Simulation summary

crystal & system & method & remark & result \\
\hline
the reaction Mo(CH2CHCH2)Cp(CO)2* + O* → MoCp(CO)2* + CH2CH(CH2)O* on Mo(110) precovered with 9.1 O per nm² & 1.75 nm² cell & harmonic transition-state theory on RPBE//rev-vdW-DF2 & the barrier may be too high, as the path starts above the reactants' lowest state; the layer rearranges into a higher form than its reference, and a lower one may exist; the barrier may be too low, as DFT didn't follow the whole path; DFT didn't follow the whole path; may be too fast, as any rise to the separated fragments isn't counted & common logarithm of the rate constant of the forward reaction in s⁻¹ per site, at 200 °C and unit coverages -11.3; common logarithm of the rate constant of the forward reaction in s⁻¹ per site, at 300 °C and unit coverages -7.2; common logarithm of the rate constant of the forward reaction in s⁻¹ per site, at 400 °C and unit coverages -4.3 \\
adsorbed CH$_3$CH(CH$_3$)OH → adsorbed CH$_3$CH(CH$_3$)O + adsorbed H on Ru(0001) bearing 3.1 Me-amd ligands per nm² & 1.59 nm² cell, Me-amd: N,N'-dimethylacetamidinate & harmonic transition-state theory on optB88-vdW//rev-vdW-DF2 & the same calculation in rev-vdW-DF2 missed its lab check on clean surfaces' barriers; may be too fast, as any rise to the separated fragments isn't counted & log10(k$_f$/s⁻¹) at 200 °C 5.0; log10(k$_f$/s⁻¹) at 300 °C 6.1; log10(k$_f$/s⁻¹) at 400 °C 6.9; log10 of the reactive sticking coefficient at 300 °C, neglecting site blocking by the layer -5.5 \\